Calculations on tistarite (titanium(III) oxide) with a learned potential, quasi-harmonic to first order, on a structure that the potential relaxed and DFT didn't yield a mean linear thermal expansion at 300 K by a learned potential of 5.1 10⁻⁶/K, a mean linear thermal expansion from 300 to 1000 K by a learned potential of 6.5 10⁻⁶/K, a mean Grüneisen parameter at 300 K by a learned potential of 1.10, a thermal pressure coefficient at 300 K by a learned potential of 3.28 MPa/K, a thermal expansion along a at 300 K by a learned potential of 1.4 10⁻⁶/K and a thermal expansion along b at 300 K by a learned potential of 1.4 10⁻⁶/K. When it is measured, the linear thermal expansion coefficient is 26 10⁻⁶/K (along c, 283 to 333 K), the Grüneisen parameter is 1.132 (α-Al2O3 type (trigonal), single crystal, 300 K, from Hill average bulk modulus, ultrasonic pulse) and the linear thermal expansion coefficient is -5.8 10⁻⁶/K (along a, 283 to 333 K).
Calculations on ordered BeTe0.5Se0.5 (I-42d) with a learned potential, quasi-harmonic to first order, on a structure that the potential relaxed and DFT didn't yield a mean linear thermal expansion at 300 K by a learned potential of 7.2 10⁻⁶/K, a mean linear thermal expansion from 300 to 1000 K by a learned potential of 8.9 10⁻⁶/K, a mean Grüneisen parameter at 300 K by a learned potential of 0.91, a thermal pressure coefficient at 300 K by a learned potential of 1.55 MPa/K, a thermal expansion along a at 300 K by a learned potential of 7.1 10⁻⁶/K and a thermal expansion along b at 300 K by a learned potential of 7.1 10⁻⁶/K.
With a learned potential, quasi-harmonic to first order, on a structure that the potential relaxed and DFT didn't, we obtain for Ag2Al2Te3S (C2) a mean linear thermal expansion at 300 K by a learned potential of 6.5 10⁻⁶/K, a mean linear thermal expansion from 300 to 1000 K by a learned potential of 7.1 10⁻⁶/K, a mean Grüneisen parameter at 300 K by a learned potential of 0.74 and a thermal pressure coefficient at 300 K by a learned potential of 1.04 MPa/K.
With a learned potential, quasi-harmonic to first order, on a structure that the potential relaxed and DFT didn't, we obtain for Mg2Ge3O8 (C2/m) a mean linear thermal expansion at 300 K by a learned potential of 5.5 10⁻⁶/K, a mean linear thermal expansion from 300 to 1000 K by a learned potential of 7.2 10⁻⁶/K, a mean Grüneisen parameter at 300 K by a learned potential of 0.95 and a thermal pressure coefficient at 300 K by a learned potential of 2.65 MPa/K.